| Crystal | System | Theory | Result |
|---|---|---|---|
| the gas-phase ligand exchange ScCp2Cl + SiH3N(CH3)2 → Sc(N(CH3)2)Cp2 + SiH3Cl | - | ωB97X-D3(BJ) | reacting Sc-Cl bond length in reactant 1 2.37 Å; Sc-Cl Mayer BO (reacting bond, reactant 1) 1.00; Hirshfeld charge q_Sc in reactant 1 0.44 e; length of the reacting Si–N bond in the second reactant 1.72 Å; second-reactant Mayer bond order for the Si–N bond that undergoes reaction 1.11; q_Hirshfeld(Si) in reactant 2 0.34 e |
| gaseous ScCl2(NMe2) | name: dichloro(dimethylamido)scandium | ωB97X-D3(BJ) | Sc–Cl distance (center to ligand) 2.312 Å; Sc–N distance 1.930 Å; Cl-Sc-Cl bond angle 127 deg; angle subtended at Sc by Cl and N 116 deg |